DFT results

Formula & Symmetry & Case & Theory & Remark & Result \\
\hline
HfZrO4 & Cmmm & Pt on Hf's site, in the growth that favours it most, with chemical potentials relative to the elements of 0 eV for Pt and -9.21 eV for Hf & r²SCAN with HSE06 band edges & the host itself is unstable; the chemical potentials are unsure; not checked against measurements & E_form at the VBM (q = +2) -1.01 eV; E_form at the VBM (q = +1) -0.37 eV; E_form at the VBM (q = 0) 0.68 eV; E_form at the VBM (q = -1) 3.92 eV; E_form at the VBM (q = -2) 7.31 eV; E_form at the VBM (q = -3) 11.75 eV \\
InAl3As4 & P-43m & interstitial Pd, an ordered alloy, in the growth that favours it most, with chemical potentials relative to the elements of -0.75 eV for Pd & r²SCAN with HSE06 band edges & a lower state may be missing; not checked against measurements & E_form at the VBM (q = +1) 1.38 eV; E_form at the VBM (q = 0) 1.57 eV; E_form at the VBM (q = -2) 6.51 eV; formation energy ΔEf with the Fermi level at the center of the bandgap 1.57 eV \\